Simulation summary

VPtTe$_{4}$ (P2/m) (-0.75% uniaxial strain along [001]) was studied in PBE+D3(BJ), where its DOS within ~0.2 eV of E$_{F}$ equals 0.594 states/eV per atom, its spin polarization near the Fermi level equals 46.15 %, its maximum local spin moment equals 1.614 μ_B, its strain-induced change in total energy equals 0.267 meV atom⁻¹ and its stress along the uniaxial loading direction (positive for tension) equals -0.359 GPa.

Within PET-OMat-S (machine-learned potential), Ti$_{2}$Mo$_{2}$CN (Imm2) is found to have a cell volume per atom of 12.7 Å³ per atom.

Within DFT (PBEsol), In$_{3}$P$_{2}$As (Pmn2$_{1}$) is found to have an energy relative to the Pmm2 ordering of -0.679 meV atom⁻¹.

NbV$_{3}$O$_{8}$ (Cmmm) (+2.25% shear strain between [001] and [100]) was studied in DFT (PBE), where its mean NN distance equals 1.948 Å, its shortest V–neighbor distance in the first coordination shell equals 1.912 Å and its longest V bond length in the first coordination shell equals 2.010 Å.

Within PBE+D3(BJ), NbMo$_{3}$S$_{8}$ (P$\bar{6}$m2) is found to have an a-axis lattice constant of 3.186 Å, a lattice parameter c of 23.98 Å, a density of 5.022 g/cm3 and a mean NN distance of 2.415 Å.

In experiments on unstrained SiC (α, P63mc), the hole mass is 1 m_e (weighted average). Within GFN1-xTB (tight binding), 21R-SiC (+1.6% biaxial strain in the (10-10) plane, other dimensions held) is found to have an orientationally averaged effective hole mass (harmonic average) of 0.992 mₑ.

Within vdW-DF2, YLuSi$_{2}$O$_{7}$ (C2) (+1.6% biaxial strain in the (001) plane, other dimensions held) is found to have a calculated band gap of 4.49 eV.

Within r2SCAN meta-GGA, ordered Mg$_{0.125}$Zn$_{0.875}$O (Amm2) is found to have a ΔH$_{f}$ of -1.78 eV per atom.